- ordered Hg0.2Cd0.8Te (space group #160), (11-20) surface: HSE06, as a correction to r2SCAN+rVV10 ionisation energy by HSE06 5.51 eV, electron affinity by HSE06 4.38 eV
- alpha-bismuth telluride, (0001) surface: HSE06, as a correction to r2SCAN ionisation energy by HSE06 5.53 eV, electron affinity by HSE06 4.49 eV; vs experiment: Bi2Te3 (R-3m): ionisation energy 5.3 eV (photoemission threshold), electron affinity 5.2 eV
- NdZnPO (space group #166), (0001) surface: HSE06, as a correction to r2SCAN+rVV10 (remark: 4f levels left out) ionisation energy by HSE06 4.84 eV, electron affinity by HSE06 at the most stable face 2.84 eV
- TlSmTe2 (space group R-3m), (0001) surface: HSE06, as a correction to r2SCAN+rVV10 (remark: 4f levels left out) ionisation energy by HSE06 3.48 eV, electron affinity by HSE06 2.57 eV
- Cs3BP2 (space group #15), (11-1) surface: HSE06, as a correction to r2SCAN+rVV10 (remark: about 0.7 eV less on a face of like energy) ionisation energy by HSE06 3.08 eV, electron affinity by HSE06 0.55 eV
- LaBi3Ti3O12 (space group Pc), (311) surface: HSE06, as a correction to r2SCAN+rVV10 (remark: from the mean of two faces 0.5 eV apart; a learned potential puts a cut that couldn't be used 0.12 J/m² lower) ionisation energy by HSE06 7.34 eV, electron affinity by HSE06 3.54 eV